Formula	Case	Functional	Quadrupole coupling eQVzz/h of ⁶⁹Ga [MHz]	Net spin on the atom (in its Voronoi cell) [electrons]
GaN	nearest-neighbor Mn_Ga–H_i pair, charge 0, spin 5/2, about C3v symmetry, nucleus: Ga with 4 N at 1.94 to 1.99 Å, 4.46 Å from the atom with the most spin	DD-PBE0 on HSE06 geometries	9.95	0.013